We ran r2SCAN on Tl$_2$Pt$_3$SnS$_6$ (P$\bar{3}$m1) and found that its barycentre of the filled part of the Sn 5s band referenced to the valence band edge E$_v$ is -7.32 eV, its per-atom electron population of the occupied Sn(5p) states is 1.9, its per-atom electron population of the occupied S(3p) states is 4.5 and its barycentre of the filled part of the S 3p band referenced to the valence band edge E$_v$ is -3.16 eV.

We ran r2SCAN on BaPd$_4$Au$_8$ (I4/mmm) and found that its rigidity modulus is 29.1 GPa, its modulus of elasticity in tension is 80.8 GPa, its ν is 0.39, its density is 14.6 g/cc, its incompressibility K is 122 GPa and its A^U is 1.6.

We ran r2SCAN+rVV10 on C$_{24}$H$_{38}$N$_6$O$_4$P$_2$PdS$_4$ (P$\bar{1}$) and found that its electron effective mass along the a axis is 2.9 m0 and its electron effective mass m$_e$* at 19° to [011] is 41 m0.

When La$_3$Cu$_2$Au (P$\bar{3}$m1) is calculated with r2SCAN, the average volume per atom is 25 Å³ per atom.

When NbPt5Zn4 (P4/mmm) is calculated with r2SCAN, the plasma energy is 5.93 eV, the Fermi velocity v$_F$ (rms) is 8.27 ×10⁵ m/s, the figure of merit ρ$_{0λ}$ is 12.2 ×10⁻¹⁶ Ω m², the smallest principal plasma frequency is 5.80 eV, the plasma frequency along the direction where it is highest is 6.18 eV and the ρλ product along the best axis is 11.2 ×10⁻¹⁶ Ω m².

We ran HSE06 on Na$_3$BP$_2$O$_8$ (C2/c) and found that its calculated smallest direct gap is 7.19 eV and its calculated band-gap energy (incl. SOC) is 7.19 eV.

When Rb3Pb2CeS6 (C2/m) is calculated with r2SCAN+rVV10, the 400–700 nm absorption cross section per volume of a sphere in water in the small-particle limit is 6.3 μm²/μm³ and the 700–1350 nm absorption cross section per volume of a sphere in water in the small-particle limit is 4.5 μm²/μm³.

We ran r2SCAN on Co$_3$ZnAl$_2$ (P4/mmm) and found that its reflectance at 450 nm is 49 %, its reflectance at 550 nm is 49 %, its reflectance at 633 nm is 52 % and its reflectance at 650 nm is 53 %.